DFT results

tetragonal BaAg₂Sn₂ (112) (space group #139); r2SCAN; surface energy per unit area: 0.64 J/m2
orthorhombic ScNiSi (101) (space group #62), ISPIN = 1; r2SCAN; surface energy per unit area: 1.51 J/m2